(20-21) ScB3 surface in P6/mmm by DFT-r2SCAN -> vacuum work function 2.68 eV
(10-11) TiV2 surface in P-3m1 by r2SCAN+rVV10 -> vacuum work function 3.65 eV
(01-12) Ni4Be3Si2 surface in R-3m, spin-restricted by DFT-PBEsol -> vacuum work function 4.47 eV
(102) CdCrTe2 surface in I-42d by DFT-r2SCAN -> vacuum work function 4.95 eV
Sc2C3 in I-43d, (110) surface by DFT-r2SCAN -> vacuum work function 3.77 eV
YNiZnSi2 in I-4m2, (112) surface, no spin by DFT-r2SCAN -> vacuum work function 4.42 eV
(11-20) KAu5 surface in P6/mmm by DFT-r2SCAN -> vacuum work function 4.10 eV
MgAuGa in P4/nmm, (110) surface by DFT-r2SCAN -> vacuum work function 4.20 eV
MgNbB4 in Pmmm, (001) surface by DFT-r2SCAN -> vacuum work function 3.73 eV
(10-10) ZrCoIn surface in P-62m by DFT-r2SCAN -> vacuum work function 4.10 eV
(10-12) YNbB4 surface in P6/mmm by DFT-r2SCAN -> vacuum work function 3.66 eV
(111) LiMn3Ge2Te6 surface in C2/m by DFT-r2SCAN -> vacuum work function 4.64 eV